Q: What does MACE-MPA-0 (machine-learned potential) give for In2 Pd3 (space group P-3m1, no. 164)?
A: The lowest optical-branch frequency at the BZ center (negative for an imaginary mode) is 59.72 cm-1.

Task: estimate the HSE06 hybrid DFT result for Mg1 Sc1 Sn2 (space group P4/mmm, no. 123).
Answer: lowest optical-branch frequency at the BZ center (negative for an imaginary mode) 97.96 cm-1

Task: estimate the PET-OMAD-S (machine-learned potential) result for BaAgAuS2 (space group Cmme).
Answer: lowest optical-branch frequency at the BZ center (negative for an imaginary mode) 41.45 cm-1

Q: What does rVV10 give for TeSe2 (space group C2) (+0.8% uniaxial strain along [010]) (remark: doubtful: it relaxed to a cell whose proportions differ from the given one's by over 8%)?
A: The lowest optical-branch frequency at the BZ center (negative for an imaginary mode) is 101.6 cm-1.

Q: What does DFT (PBEsol) give for LiNbO3-type ZnSnO<sub>3</sub>?
A: The lowest optical-branch frequency at the BZ center (negative for an imaginary mode) is 108.8 cm-1, the mean κ<sub>lat</sub> (T = 300 K) is 7.483 W m-1 K-1, the κ<sub>lat</sub> ⊥ c at 300 K is 7.226 W m-1 K-1, the c-axis component of the lattice thermal conductivity tensor at 300 K is 7.997 W m-1 K-1 and the directionally averaged lattice thermal conductivity at 300 K without isotope scattering is 7.569 W m-1 K-1.

Task: estimate the r2SCAN meta-GGA result for zinc-blende AlP (sheared by +1.5% between the [110] and [001] axes).
Answer: lowest optical-branch frequency at the BZ center (negative for an imaginary mode) 437.2 cm-1, average electronic part of the relative permittivity 7.327 and polarization-averaged long-wavelength refractive index 2.707
Measurements on unstrained AlP (zinc-blende, F-43m) find an electronic permittivity of 7.5. Measurements on unstrained AlP (zincblende, F-43m) find a refractive index of 3 (300 K).

Q: What does HSE06 hybrid DFT give for Ag2 Al1 Ti1 (space group Fm-3m, no. 225)?
A: The lowest optical-branch frequency at the BZ center (negative for an imaginary mode) is 114.8 cm-1.

Q: What does PET-OMat-S (machine-learned potential) give for Cu2 Ta1 (space group I4/mmm, no. 139)?
A: The lowest optical-branch frequency at the BZ center (negative for an imaginary mode) is 131.6 cm-1.

Q: What does PET-OMAD-S+D3(BJ) (machine-learned potential) give for ordered Sn<sub>0.5</sub>Ge<sub>0.5</sub>Se<sub>2</sub> (space group C2/m, no. 12) (ε<sub>biax</sub> = +0.75% in the (100) plane) (remark: doubtful: it relaxed to a cell whose proportions differ from the given one's by over 8%)?
A: The lowest optical-branch frequency at the BZ center (negative for an imaginary mode) is 62.68 cm-1.

Task: estimate the r2SCAN+D3(BJ) result for Al1 Ga1 O3 (space group R3m, no. 160).
Answer: lowest optical-branch frequency at the BZ center (negative for an imaginary mode) 129.4 cm-1

Task: estimate the PBEsol+D3 result for La1 Li1 S2 (space group R-3m, no. 166).
Answer: lowest optical-branch frequency at the BZ center (negative for an imaginary mode) 161.3 cm-1

Q: What does DFT (PBEsol) give for Cd1 Pb3 Se2 Te2 (space group R3m, no. 160) (same cell size and shape as Hg<sub>3</sub>CdSe<sub>2</sub>Te<sub>2</sub>)?
A: The lowest optical-branch frequency at the BZ center (negative for an imaginary mode) is -37.07 cm-1.

Q: What does r2SCAN+D3(BJ) give for SrO2 (space group Cmcm) (+1.5% uniaxial strain along [001])?
A: The lowest optical-branch frequency at the BZ center (negative for an imaginary mode) is 83.15 cm-1, the average electronic part of the relative permittivity is 2.682 and the polarization-averaged long-wavelength refractive index is 1.638.

Task: estimate the r2SCAN meta-GGA result for L21 TiFe<sub>2</sub>Sn (remark: doubtful: the run may have ended in a false, metastable or unconverged electronic or spin state).
Answer: lowest optical-branch frequency at the BZ center (negative for an imaginary mode) 239.2 cm-1

Task: estimate the r2SCAN meta-GGA result for MgScNi (space group I4mm).
Answer: lowest optical-branch frequency at the BZ center (negative for an imaginary mode) 180.4 cm-1, phonon resistivity ρ<sub>ph</sub> perpendicular to c at T = 300 K 17.07 μΩ·cm, c-axis electron-phonon resistivity at 300 K 17.76 μΩ·cm, e-ph coupling constant 0.330 and electronic MFP λ<sub>e</sub> (T = 300 K) 8.020 nm

Task: estimate the MACE-MPA-0 (machine-learned potential) result for ordered Mg<sub>0.25</sub>Cd<sub>0.25</sub>Zn<sub>0.5</sub>Se<sub>0.5</sub>S<sub>0.5</sub> (space group C2, no. 5) (ε<sub>biax</sub> = -0.75% in the (001) plane).
Answer: lowest optical-branch frequency at the BZ center (negative for an imaginary mode) 62.61 cm-1

Task: estimate the r2SCAN meta-GGA result for ordered Mg<sub>0.5</sub>Hg<sub>0.5</sub>S (space group R-3m, no. 166).
Answer: lowest optical-branch frequency at the BZ center (negative for an imaginary mode) 82.19 cm-1

Task: estimate the PET-OMat-S (machine-learned potential) result for Co7Al (space group Fm-3m) (-0.75% uniaxial strain along [001]).
Answer: lowest optical-branch frequency at the BZ center (negative for an imaginary mode) 89.01 cm-1

Q: What does HSE06 hybrid DFT give for La4 N2 Te3 (space group C2/c, no. 15) (same cell size and shape as La<sub>4</sub>N<sub>2</sub>Se<sub>3</sub>)?
A: The lowest optical-branch frequency at the BZ center (negative for an imaginary mode) is 65.06 cm-1.

Task: estimate the PET-MAD-S 1.6 (machine-learned potential) result for Ga2 S2 Te1 (space group Cc, no. 9) (uniaxial ε_[100] = +3%, ε<sub>⊥</sub> = 0).
Answer: lowest optical-branch frequency at the BZ center (negative for an imaginary mode) 55.08 cm-1

Q: What does PET-MAD-S 1.6 (machine-learned potential) give for Ag3 In1 Sr2 (space group Cm, no. 8) (at 2 gigapascals)?
A: The lowest optical-branch frequency at the BZ center (negative for an imaginary mode) is 62.15 cm-1.

Task: estimate the r2SCAN meta-GGA result for As1 Ba1 Cu1 (space group P-6m2, no. 187) (same cell size and shape as BaCuP).
Answer: lowest optical-branch frequency at the BZ center (negative for an imaginary mode) 110.5 cm-1

Q: What does HSE06 hybrid DFT give for Se1 Ti1 (space group P6<sub>3</sub>/mmc, no. 194) (uniaxial ε_[0001] = +1%, ε<sub>⊥</sub> = 0)?
A: The lowest optical-branch frequency at the BZ center (negative for an imaginary mode) is 174.1 cm-1.

Task: estimate the r2SCAN meta-GGA result for ordered Rb<sub>0.5</sub>K<sub>0.5</sub>CdP (space group P-3m1, no. 164).
Answer: lowest optical-branch frequency at the BZ center (negative for an imaginary mode) 48.35 cm-1, mean κ<sub>lat</sub> (T = 300 K) 2.346 W m-1 K-1, κ<sub>lat</sub> ⊥ c at 300 K 3.040 W m-1 K-1, c-axis component of the lattice thermal conductivity tensor at 300 K 0.959 W m-1 K-1 and directionally averaged lattice thermal conductivity at 300 K without isotope scattering 2.382 W m-1 K-1

Q: What does PET-OMAD-S (machine-learned potential) give for TlGa2AlAs4 (space group I-42m)?
A: The lowest optical-branch frequency at the BZ center (negative for an imaginary mode) is 45.95 cm-1.

Task: estimate the PBE0+SOC result for As4 In2 Mg1 Sn1 (space group I-42m, no. 121) (at 1 gigapascals).
Answer: lowest optical-branch frequency at the BZ center (negative for an imaginary mode) 60.55 cm-1

Task: estimate the HSE12s result for MgNi2Al (space group P4/mmm) (+1.5% uniaxial strain along [110]).
Answer: lowest optical-branch frequency at the BZ center (negative for an imaginary mode) 156.5 cm-1

Q: What does r2SCAN meta-GGA give for RhPt (space group I41/amd)?
A: The lowest optical-branch frequency at the BZ center (negative for an imaginary mode) is 119.7 cm-1.

Q: What does DFT (PBEsol) give for NaKCl2 (space group R-3m)?
A: The lowest optical-branch frequency at the BZ center (negative for an imaginary mode) is 111.8 cm-1.

Q: What does r2SCAN meta-GGA give for Ni3 Pb1 (space group P6<sub>3</sub>/mmc, no. 194)?
A: The lowest optical-branch frequency at the BZ center (negative for an imaginary mode) is 80.53 cm-1.

Q: What does MACE-MPA-0 (machine-learned potential) give for cinnabar HgTe (sheared by +3.6% between the [11-20] and [0001] axes)?
A: The lowest optical-branch frequency at the BZ center (negative for an imaginary mode) is 22.44 cm-1.

Task: estimate the PET-MAD-S 1.6 (machine-learned potential) result for Cd1 N2 Sn1 (space group I-42d, no. 122).
Answer: lowest optical-branch frequency at the BZ center (negative for an imaginary mode) 102.8 cm-1